Calculated properties

Calculations on an In atom (neighbours O at 2.07, 2.17, 2.20, 2.24 and 2.32 Å; nearest metal Ga at 3.09 Å; 2.11 Å from the defect) at an O vacancy (charge +1; the missing O was bonded to 2 In and 2 Ga; nearest metals Ga at 1.9 Å, In at 2.1 Å, Ga at 2.5 Å, In at 2.6 Å and Ga at 3.4 Å) in underdense amorphous InGaZnO₄ of density 5.53 g/cm³ with LAK on r²SCAN geometries (remark: a learned potential made the glass; this form is never the stable one in HSE06) yield a s contribution to the local spin moment in the PAW sphere of 0.030 electrons, a p spin population ρ_p inside the atom's PAW sphere of 0.025 electrons and a spin-up minus spin-down d occupation in the atom's PAW sphere of 0.010 electrons.